We ran HSE06@PBE on InAuS3 [C2/c] (+2.4% biaxial strain in the (100) plane, other dimensions held) and found that its calculated VBM–CBM gap is 1.32 eV. We ran PBE on Cs2AgGaCl6 [P-3m1] (+0.8% [0001] uniaxial strain) and found that its calculated lowest direct band-gap energy E_dir is 2.403 eV. We ran MS2 on Cd2HgS2Se [P3m1] and found that its calculated VBM–CBM gap is 0.43 eV. We ran PBEsol on ScTaO4 [P-4m2] (at p = 6 GPa) and found that its V/N is 10.1 A^3/atom. We ran vdW-DF-C09 on alpha-LiAlO2 [R-3m] (+1.6% [1-100] uniaxial strain) and found that its calculated VBM–CBM gap is 5.95 eV. We ran PBEsol+U on BaPbZr2O6 [Pmm2] and found that its calculated VBM–CBM gap is 3.34 eV. We ran PBEsol on V2Se5 [I4/mmm] and found that its ΔEf is -0.15 eV per atom. When TiSi4C5 [R3m] (+1% biaxial strain parallel to (0001)) is calculated with PBEsol, the hole effective mass (harmonic mean over directions) is 0.796 m_e, the energy difference ΔE with respect to the unstrained lattice is 3.402 meV per atom and the average in-plane normal stress (+ tensile, − compressive) is 4.977 GPa. In the lab, Ga0.5In0.5P (alloy, F-43m) shows a band gap of 1.9 eV (298 K, direct, random alloy (disordered Ga/In)). We ran HSE06@PBE on InGaP2 [Pmn21] and found that its calculated VBM–CBM gap is 1.86 eV. We ran PBEsol on hexagonal Li3Sb [P63/mmc] (at 1.5 GPa) (remark: without LO-TO splitting) and found that its ω_max(Γ) is 450 cm^-1. We ran PBE+U on K2Nb4Cr2O13 [C2/m] and found that its V/N is 15.0 A^3/atom. When cubic SrVO3 [Pm-3m] (-2.4% biaxial strain parallel to (110)) is calculated with SevenNet-0 (machine-learned potential), the energy difference ΔE with respect to the unstrained lattice is 7.947 meV per atom and the average in-plane normal stress (+ tensile, − compressive) is -4.937 GPa. We ran r2SCAN on MgCd3Se4 [Amm2] (+1.5% uniaxial strain along [100]) and found that its hole effective mass (harmonic mean over directions) is 0.361 m_e, its energy difference ΔE with respect to the unstrained lattice is 0.754 meV per atom and its σ_uniaxial (tensile > 0) is 0.668 GPa. When Ge5SnN8 [Pm] is calculated with PBE (remark: doubtful), the total (electronic + ionic) dielectric constant is 11.8. When Mn3PtCu2Al6 [P2/m] (at p = 4.5 GPa) is calculated with SevenNet-0 (machine-learned potential), the V/N is 12.9 A^3/atom. Experimentally, SbI3 (R-3) has a band gap of 2.3 eV. We ran LDA on rhombohedral SbI3 [R-3] and found that its calculated VBM–CBM gap is 1.92 eV. When TiNi4Al [F-43m] (-0.8% biaxial strain parallel to (001)) is calculated with r2SCAN, the electronic density of states near the Fermi level (within about 0.2 eV) is 0.786 states/eV per atom, the energy difference ΔE with respect to the unstrained lattice is 1.443 meV per atom and the average in-plane normal stress (+ tensile, − compressive) is -2.232 GPa. We ran PBEsol on Ge3Si3N8 [C2] (-3% biaxial strain in the (100) plane, other dimensions held) (remark: doubtful) and found that its hole effective mass (harmonic mean over directions) is 1.253 m_e and its energy difference ΔE with respect to the unstrained lattice is 31.03 meV per atom. When MnFe3Pt2Pd2 [Pmmm] (+2.4% [100] uniaxial strain) is calculated with LDA, the electronic density of states near the Fermi level (within about 0.2 eV) is 1.269 states/eV per atom, the DOS spin polarization near EF is -31.10 % and the maximum site-projected spin moment is 3.022 μB. We ran PBE on WMo [Cmmm] (-1.5% biaxial strain parallel to (001)) (remark: doubtful) and found that its energy difference ΔE with respect to the unstrained lattice is 10.94 meV per atom. When Ca2CdSnCl8 [P4mm] is calculated with HSE06@PBE, the calculated lowest direct band-gap energy E_dir is 3.485 eV. When BaCaTi2O6 [Fm-3m] is calculated with PET-OMAD-S (machine-learned potential), the V/N is 12.0 A^3/atom. When a 2D slab of PbO is calculated with rSCAN, the CBM depth below vacuum is 1.85 eV. We ran PBE on YScAlN3 [P21] (in the unit cell of YGaAlN3) and found that its mean nearest-neighbour (NN) spacing is 1.955 Å and its ⟨dNN⟩ (Sc site, 4-fold coordination) is 2.062 Å.